First-principles data

According to transition-state theory on optB88-vdW//r²SCAN+rVV10, the reaction Ru(tmm)(CO)3 → Ru(tmm)(CO)2* + CO (Ru(tmm)(CO)3 = tricarbonyl(trimethylenemethane)ruthenium) at a full inhibitor layer of (tert-butyl)(dimethylamino)dimethylsilane (bound by SiMe2(tBu)(NMe2) + H* → SiC6H15* + C2H7N; 2.1 per nm²) on amorphous SiO2 with 4.1×10¹⁴ OH/cm² (1.45 nm² slab cell, gas phase at 10 Pa) (remark: not checked against measurements; from a constrained structure, not a true saddle; one patch of a glass that a learned potential made; the slab has a lower form; with estimated vibrations) has an Arrhenius activation energy at 250 °C, relative to the adsorbed state of 2.09 eV, a log10[k(250 °C)/s⁻¹] for the adsorbed precursor state reacting of -8.2 and a log10 of the reaction probability per impingement at T = 250 °C of -18.4.